Calculated properties

RPBE//rev-vdW-DF2 predicts that the reaction Ru(PhEt)(chd)* → Ru(chd)* + PhEt* on Ru(0001) precovered with 7.5 CO per nm² (1.59 nm² cell, PhEt: ethylbenzene, chd: 1,3-cyclohexadiene) (remark: the clean surface's value is doubtful; DFT didn't follow the whole path; the saddle is mainly another motion than the bond's breaking) has a coverage-induced shift of the transition-state energy from its clean-surface value, both relative to the gas phase of 1.28 eV. optB88-vdW//rev-vdW-DF2 predicts that the reaction BH3* → BH2* + H* on Ir(111) precovered with 1.9 acac per nm² (1.61 nm² cell, acac: acetylacetonate) (remark: the same calculation in rev-vdW-DF2 missed its lab check on clean surfaces' barriers; the saddle is mainly another motion than the bond's breaking; the clean surface's cell may differ in width; the clean surface's value is doubtful; further bonds break past the saddle) has a coverage-induced shift of the transition-state energy from its clean-surface value, both relative to the gas phase of 0.12 eV. RPBE//rev-vdW-DF2 gives the reaction Mo((CH3)3CN)2(N(CH3)2)2* → Mo((CH3)3CN)2(CH3NCH2)(N(CH3)2)* + H* on Mo(321) precovered with 5.4 Al per nm² (slab area 1.67 × 10⁻¹⁴ cm² per cell) (remark: the clean surface's value is doubtful) a coverage-induced shift of the transition-state energy from its clean-surface value, both relative to the gas phase of 1.30 eV. r2SCAN+rVV10//rev-vdW-DF2 predicts that the reaction Rh(hfac)(CO)2* → Rh(CF3C(O)CC(CF3)O)(CO)2* + H* on Rh(211) precovered with 1.1 hfac per nm² (1.78 nm² cell, hfac: hexafluoroacetylacetonate) (remark: the same calculation in rev-vdW-DF2 missed its lab check on clean surfaces' barriers; a lower path, on which other bonds change too, may exist; the slab's lower magnetic state isn't used; it binds differently on the clean surface) has a coverage-induced shift of the transition-state energy from its clean-surface value, both relative to the gas phase of 0.92 eV.